First-principles data

orthorhombic Ti2ZrHfSe8 in C222, No. 21 | PET-OMat-S+D3(BJ) (machine-learned potential) | formation energy -1.0 eV per atom
rhombohedral NbTaLi2O6 in R-3, No. 148 | PBE (remark: doubtful: it includes the strain energy of another functional's geometry) | formation energy -2.6 eV per atom